a-InGaZnO (In:Ga:Zn = 2:2:1), Zn atom (bonded to 4 O at 1.90 to 2.01 Å), defect-free, quenched sample 2 / HSE06 on r²SCAN geometries (remark: such values missed their lab check; a learned potential made the glass) / C_Q(⁶⁷Zn): 25.9 MHz
bixbyite scandium sesquioxide, V_O-V_O pair, charge 0, atom: Sc with 4 O at 2.12 Å, 2.1 Å from the defect / PBEsol ΔSCF on r²SCAN geometries (remark: such values missed their lab check, which had only other elements; less sure, as charge may have moved towards the hole) / Sc 2p binding energy shift with respect to the corresponding site in the pristine bulk: -1.42 eV / Sc 2p XPS chemical shift vs. the mean of all scandium sites in the defect-free crystal: -1.44 eV
Bi4I (C2/m), r2SCAN structure, axes b < c < a / r²SCAN + Boltzmann transport with a constant relaxation time (remark: this method missed its lab check on Hall coefficients for a constant mean free path; without dispersion, so weakly bound layers or chains may lie too far apart; the mean Hall coefficient's sign depends on the scattering that is assumed; so anisotropic that a polycrystal's value can lie far from the mean) / direction-averaged ordinary low-field Hall coefficient RH at 295 K (negative for electrons): -7.98 ×10⁻¹⁰ m³/C
an isolated pair of neutral B and Cs atoms, lowest electronic state found / scalar-relativistic r²SCAN / HOMO level at 1.2 Å separation: -3.58 eV / HOMO level at 1.3 Å separation: -3.52 eV / HOMO level at 1.4 Å separation: -3.49 eV / HOMO level at 1.5 Å separation: -3.52 eV / HOMO level at 1.6 Å separation: -3.66 eV / HOMO level at 1.8 Å separation: -3.77 eV
reaction Sn(OAc)2(g) + e⁻ → Sn(OAc)⁺(g) + OAc⁻(g) + e⁻ / r²SCAN-D4//ωB97X-D3(BJ) (remark: not checked against measurements) / 0 K thermochemical limit for the reaction: 7.71 eV
reduced-density amorphous InGaZnO4 (ρ = 5.53 g cm⁻³), O atom (bonded to 2 In and 2 Zn; 3.62 Å from the defect) at interstitial H (charge -1; as a hydroxyl; nearest metals Zn at 2.4 Å, Zn at 2.6 Å, In at 2.8 Å, Zn at 3.2 Å and In at 3.3 Å) / DFT-r2SCAN (remark: such values missed their lab check; a learned potential made the glass; metals trap two of the electrons, and in HSE06 such forms are almost never as stable as charge +1) / electric quadrupole coupling constant C_Q of the O-17 nucleus: 0.99 MHz / ηQ: 0.73
unimolecular decomposition of the free CHF2I cation to H + CF2I⁺ / ωB97M-V//ωB97X-D3(BJ) (remark: not checked against measurements) / ΔE_diss(0 K): 2.36 eV
gas-phase dissociation MgCl(OtBu) → Mg(OtBu) + Cl / B2GP-PLYP-D3(BJ)//ωB97X-D3(BJ) (remark: not checked against measurements) / dissociation energy at 0 K: 4.72 eV
CH4 adsorbed on Rh(111) already carrying 7.9 CH3 adsorbates per square nanometre, 1.01 nm² cell / r²SCAN+rVV10//rev-vdW-DF2 (remark: the same calculation in rev-vdW-DF2 missed its lab check on clean surfaces; the search may have missed a lower arrangement of the layer; the slab's lower magnetic state isn't used) / adsorption energy E_ads (negative = bound): -0.13 eV / change in adsorption energy relative to the clean surface (positive = weaker binding): 0.08 eV
β-Si3N4(0001) surface with 6.0 OH groups and 6.0 NH groups per nm², etch step (*N)2(*NH)Si(OH) + HF(g) + NH3(g) → (*N)2SiF(OH)···*NH2 + NH3(g) (HF adding across the Si-N back bond (to *NH), with NH3 as the proton's relay), 1.50 nm² cell / r²SCAN+rVV10 (remark: one edge is a state of the slab's back; the surface is metastable, as it has a lower form) / slab valence band maximum (VBM) including surface states, relative to vacuum, before reaction: -6.62 eV / vacuum-aligned LUMO level of the starting slab: -1.99 eV / vacuum-referenced energy of the slab's highest occupied state after reaction and desorption of any volatile product: -6.19 eV / position of the slab's lowest empty electronic level after the step and loss of any gaseous product (vacuum level set to zero): -1.56 eV
OH adlayer on the Mo(321) surface, 1.11 nm² cell / optB88-vdW//rev-vdW-DF2 / E_f per adsorbate at 12.6 nm⁻² (average, referenced to H2O(g) and H2(g)): -1.41 eV / E_f per adsorbate at 14.4 nm⁻² (average, referenced to H2O(g) and H2(g)): -1.36 eV
aqueous-phase Ge–Ge cleavage reaction of Ge(GeH3)2F-GeH3 (a cluster model for Ge) with HF, 3 further explicit waters, etchant at 1 mol/L, direct path with no adduct / ωB97M-V/SMD//B3LYP-D4 (remark: this method missed its lab check) / ΔG of the reactant complex vs. separated reactants (25 °C): 23.3 kJ mol⁻¹ / free energy of activation (ΔG‡) measured from the separate reactants for Ge-Ge bond rupture accompanied by Ge-F bond formation and 4 hydrogen transfers at 25 °C: 145.7 kJ mol⁻¹ / Gibbs free energy of the product complex relative to the separated reactants at 25 °C: 11.0 kJ mol⁻¹